DFT results

Calculations on CoInIrS4 (P4122) with r2SCAN+rVV10 yield a largest atomic moment of 2.29 μB, a magnetisation of 0.00 T and a lead of parallel spins over the best other order of -25 meV per magnetic atom. With hybrid DFT (HSE06), we obtain for the lead iron oxide PbFe4O7 (C2/c) a largest atomic moment of 3.73 μB, a magnetisation of 0.00 T and a lead of parallel spins over the best other order of -278 meV per magnetic atom. Calculations on Co3SnSi (Pnma) with DFT (r2SCAN) yield a largest atomic moment of 1.37 μB, a magnetisation of 0.00 T, a size of the spin polarisation at Fermi level of 0.00 % and a lead of parallel spins over the best other order of -22 meV per magnetic atom. Calculations on the copper platinum oxide CuPtO2 (Cmme) with r2SCAN+U yield a largest atomic moment of 0.65 μB, a magnetisation of 0.00 T and a lead of parallel spins over the best other order of -18.9 meV per magnetic atom. Calculations on GeNbO (Amm2) with DFT (r2SCAN) (remark: the magnetic order is undecided) yield a largest atomic moment of 0.09 μB, a magnetisation of 0.00 T and a size of the spin polarisation at Fermi level of 2 %. Calculations on the yttrium bismuth cobalt selenide YBiCo2Se5 (Cm) with r2SCAN+rVV10 yield a largest atomic moment of 2.27 μB, a magnetisation of 0.00 T and a lead of parallel spins over the best other order of -122 meV per magnetic atom. With r2SCAN+rVV10, we obtain for the cobalt titanium tungsten sulfide CoTiW2S6 (P63/mcm) a largest atomic moment of 2.10 μB, a magnetisation of 0.00 T, a size of the spin polarisation at Fermi level of 0.00 % and a lead of parallel spins over the best other order of -25 meV per magnetic atom. Calculations on ZnPdScF7 (C2221) with DFT (r2SCAN) yield a largest atomic moment of 1.39 μB, a magnetisation of 0.00 T and a lead of parallel spins over the best other order of -24 meV per magnetic atom. With r2SCAN+U, we obtain for Mn2SiTeF6 (Fdd2) a largest atomic moment of 4.20 μB, a magnetisation of 0.00 T and a lead of parallel spins over the best other order of -13 meV per magnetic atom. Calculations on the ruthenium niobium oxide RuNb2O7 (P1) with r2SCAN+rVV10 yield a largest atomic moment of 1.06 μB, a magnetisation of 0.00 T and a lead of parallel spins over the best other order of -24 meV per magnetic atom. Calculations on AgRuO(PO4) (P212121) with HSE06+D3 yield a largest atomic moment of 0.90 μB, a magnetisation of 0.00 T and a lead of parallel spins over the best other order of -190 meV per magnetic atom. With DFT (r2SCAN), we obtain for the barium lanthanum vanadium arsenide BaLaV4As4 (P4/mmm) a largest atomic moment of 1.46 μB, a magnetisation of 0.00 T, a size of the spin polarisation at Fermi level of 0.00 % and a lead of parallel spins over the best other order of -92 meV per magnetic atom. Calculations on MnNiSi (P-62m) with DFT (r2SCAN) (remark: the magnetic order is undecided) yield a largest atomic moment of 3.31 μB, a magnetisation of 1.05 T, a size of the spin polarisation at Fermi level of 16 % and a lead of parallel spins over the best other order of 1 meV per magnetic atom. As measured, MnNiSi (Pnma) has a saturation moment per atom of 0.773 μB (300 K, at 20 kOe). Calculations on the copper iron indium oxide CuFeInO4 (Cm) with r2SCAN+U yield a largest atomic moment of 3.82 μB, a magnetisation of 0.00 T and a lead of parallel spins over the best other order of -70 meV per magnetic atom. Calculations on Fe4CoNi3 intermetallic (Im-3m) with DFT (r2SCAN) yield a largest atomic moment of 3.11 μB, a magnetisation of 2.07 T and a size of the spin polarisation at Fermi level of 78 %. Calculations on the titanium beryllium boride Ti4BeB2 (P21/c) with DFT (r2SCAN) yield a largest atomic moment of 0.30 μB, a magnetisation of 0.00 T, a size of the spin polarisation at Fermi level of 0.00 % and a lead of parallel spins over the best other order of -6 meV per magnetic atom. Calculations on the bismuth nickel oxide Bi2NiO5 (Cc) with r2SCAN+U+rVV10 yield a largest atomic moment of 1.66 μB, a magnetisation of 0.00 T and a lead of parallel spins over the best other order of -11 meV per magnetic atom. Calculations on arsenopyrite-type FeAsTe with DFT (r2SCAN) yield a largest atomic moment of 1.21 μB, a magnetisation of 0.00 T, a size of the spin polarisation at Fermi level of 0.00 % and a lead of parallel spins over the best other order of -30 meV per magnetic atom. With DFT (r2SCAN), we obtain for La2NbAg intermetallic (P2/c) (remark: the magnetic order is undecided) a largest atomic moment of 0.30 μB, a magnetisation of 0.12 T, a size of the spin polarisation at Fermi level of 4 % and a lead of parallel spins over the best other order of 0.0 meV per magnetic atom. Calculations on the titanium iron cobalt silicide Ti2Fe3Co4Si3 (P-3m1) with DFT (r2SCAN) yield a largest atomic moment of 2.96 μB, a magnetisation of 0.69 T, a size of the spin polarisation at Fermi level of 100 % and a lead of parallel spins over the best other order of 5 meV per magnetic atom. With r2SCAN+U, we obtain for Ca2Cu3Mn3Ti2Tc6O24 (R-3) a largest atomic moment of 4.07 μB, a magnetisation of 0.33 T and a lead of parallel spins over the best other order of -150 meV per magnetic atom. Calculations on the scandium gallium chromium selenide ScGa2CrSe6 (Pmn21) with r2SCAN+rVV10 yield a largest atomic moment of 2.94 μB, a magnetisation of 0.00 T and a lead of parallel spins over the best other order of -2 meV per magnetic atom. Calculations on the manganese palladium germanide MnPdGe2 (P21/m) with DFT (r2SCAN) (remark: the magnetic order is undecided) yield a largest atomic moment of 3.33 μB, a magnetisation of 0.53 T, a size of the spin polarisation at Fermi level of 4 % and a lead of parallel spins over the best other order of 0.0 meV per magnetic atom. With DFT (r2SCAN), we obtain for Mn2IrAl (Pnma) a largest atomic moment of 3.66 μB, a magnetisation of 0.05 T, a size of the spin polarisation at Fermi level of 8 % and a lead of parallel spins over the best other order of -112 meV per magnetic atom. With DFT (r2SCAN), we obtain for TlCuFe2Se2S2 (I-4m2) a largest atomic moment of 3.37 μB, a magnetisation of 0.00 T and a lead of parallel spins over the best other order of -390.9 meV per magnetic atom. With r2SCAN+U, we obtain for the aluminum ruthenium oxide Al2RuO5 (C2/c) a largest atomic moment of 1.11 μB, a magnetisation of 0.00 T and a lead of parallel spins over the best other order of -184 meV per magnetic atom. Calculations on Ta2VNi6Ga3 (P63/mmc) with DFT (r2SCAN) yield a largest atomic moment of 1.18 μB, a magnetisation of 0.00 T, a size of the spin polarisation at Fermi level of 0.00 % and a lead of parallel spins over the best other order of -13 meV per magnetic atom. Calculations on MgAl4V3O4(BO3)4 (Pm) with r2SCAN+U yield a largest atomic moment of 2.18 μB, a magnetisation of 0.00 T and a lead of parallel spins over the best other order of -103 meV per magnetic atom. With DFT (r2SCAN), we obtain for the scandium silicide Sc2Si (P4/mbm) a largest atomic moment of 0.43 μB, a magnetisation of 0.00 T, a size of the spin polarisation at Fermi level of 0.00 % and a lead of parallel spins over the best other order of -9 meV per magnetic atom. Calculations on the tin vanadium oxide Sn2VO4 (P42/mbc) with r2SCAN+U+rVV10 yield a largest atomic moment of 0.86 μB, a magnetisation of 0.00 T and a lead of parallel spins over the best other order of -9.3 meV per magnetic atom. With r2SCAN+U, we obtain for the strontium lanthanum cobalt oxide Sr2LaCoO5 (P21/m) a largest atomic moment of 2.91 μB, a magnetisation of 0.00 T and a lead of parallel spins over the best other order of -147 meV per magnetic atom. With DFT (r2SCAN), we obtain for the zinc rhodium oxide ZnRh2O5 (P-1) a largest atomic moment of 0.39 μB, a magnetisation of 0.00 T and a lead of parallel spins over the best other order of -23 meV per magnetic atom.